Simulation summary

Within rev-vdW-DF2//r²SCAN+rVV10, a neutral P atom on Ge's site in adatom-reconstructed clean Ge(111)-2×2 (surface supercell of 1.66 nm²) (remark: r2SCAN+rVV10 missed its lab check) is found to have a segregation energy from the sixth atomic layer to an adatom's place (negative if favourable) of 0.11 eV, a segregation energy from the sixth atomic layer to the top atomic layer (a site that bears an adatom) (negative if favourable) of -0.40 eV, a segregation energy from the sixth atomic layer to the top atomic layer (a threefold site) (negative if favourable) of -0.66 eV, an E_seg (layer 6 → layer 2), negative if favorable of -0.62 eV and a segregation energy, 6th atomic layer → 3rd atomic layer (negative = favourable) of -0.29 eV.

Within DFT (r2SCAN), a Zn atom (neighbours O at 1.93, 1.96, 2.02 and 2.07 Å; nearest metal In at 2.86 Å; 4.72 Å from the defect) at an O vacancy holding one H (charge 0; as H on metal; the missing O was bonded to 2 In and 2 Zn; nearest metals In at 1.8 Å, In at 2.0 Å, In at 2.5 Å, Zn at 2.5 Å and Zn at 2.8 Å) in amorphous In-Ga-Zn oxide (In:Ga:Zn = 5:1:6) (remark: a learned potential made the glass; it may ionize in a larger cell; this form is never the stable one in HSE06) is found to have an atomic s spin population ρs in the PAW sphere of 0.003 electrons, an α minus β p-electron population in the atom's PAW sphere of 0.002 electrons and an on-site d spin population (PAW sphere) of 0.002 electrons.

A surface Al atom (bonded to 3 N, and to C of the adsorbate; 0.1 Å below the adsorbate-free surface's top heavy atom) beside intact adsorbed MgCp2 on bare AlN(10-10) (coverage 1.08 per nm²) was studied in r²SCAN ΔSCF on r²SCAN+rVV10 geometries (remark: its lab check passed, but had no case like this; partly dissociated, with a bond stretched by over 18%), where its Al 2p3/2 relative binding energy (substrate line set to zero) equals 0.82 eV, its Al 2p3/2 XPS shift due to initial-state effects, measured from the substrate's own peak equals 0.85 eV and its final-state component of the Al 2p3/2 CLS (referenced to the substrate line) equals -0.03 eV.

Within DFT (PBEsol), a cluster of 6 Sn atoms on the clean (100) surface of distorted cubic TaN (lowest total energy among the structures sampled, no cluster-surface reaction) (remark: the same calculation in r2SCAN+rVV10 missed its lab check; the program warned about an electronic state; a soft, vacancy-free slab, unlike the real crystal) is found to have an Eb/n relative to isolated gas-phase atoms (positive = bound) of 3.64 eV.

An O atom (bonded to 3 In and 1 Zn; 3.62 Å from the defect) at interstitial H (charge -1; as H on metal; nearest metals In at 1.8 Å, In at 2.1 Å, Zn at 2.3 Å, In at 3.2 Å and In at 3.3 Å) in amorphous In-Ga-Zn oxide (In:Ga:Zn = 5:1:3) was studied in HSE06 on r²SCAN geometries (remark: such values missed their lab check; a learned potential made the glass; usually not the lowest form at this charge; includes a lasting rearrangement of the glass; the sign means little, as η is near 1), where its ¹⁷O quadrupolar coupling constant C_Q equals -2.26 MHz.

Within ωB97M-V//r²SCAN+rVV10, the reaction Si2H6(g) + H* → SiH3* + SiH4(g) (exchange with a surface group; the molecule's Si atom gives one of its own H atoms to the leaving group, and takes the surface's) at a surface Si atom on H-covered Si0.75Ge0.25(001)-2×1, strained to the lattice of Si (−1.0%) (2.36 nm² cell) (remark: not checked against measurements; one random arrangement of the alloy) is found to have an E_ads before reaction (negative = bound) of -0.50 eV, an energy of the separated products relative to the separated reactants of -0.33 eV, an energy change from separated reactants to products still adsorbed on the surface of -0.54 eV and a desorption energy of the gaseous product of 0.21 eV.

An O atom (bonded to 3 In and 1 Ga; to 2 In and 1 Ga without the defect; 2.59 Å from the defect) at interstitial H (charge -1; as H on metal; nearest metals In at 1.9 Å, In at 2.0 Å, Ga at 2.8 Å, In at 3.0 Å and In at 3.1 Å) in amorphous multicomponent oxide with In, Ga and Zn cations in a mole ratio of 4:1:1 was studied in DFT (r2SCAN) (remark: such values missed their lab check; a learned potential made the glass; usually not the lowest form at this charge), where its ¹⁷O quadrupolar coupling constant C_Q equals 3.82 MHz and its ηQ equals 0.85.

Within DFT (r2SCAN), an O atom (bonded to 2 In and 2 Zn; 2.66 Å from the defect) at interstitial H (charge -1; as H on metal; nearest metals Zn at 1.6 Å, Zn at 1.7 Å, In at 3.0 Å, Zn at 3.3 Å and In at 3.4 Å) in amorphous In-Zn oxide (In:Zn = 2:1) (remark: such values missed their lab check; a learned potential made the glass; usually not the lowest form at this charge; the sign means little, as η is near 1) is found to have a ¹⁷O quadrupolar coupling constant C_Q of 2.95 MHz and a ηQ of 0.91.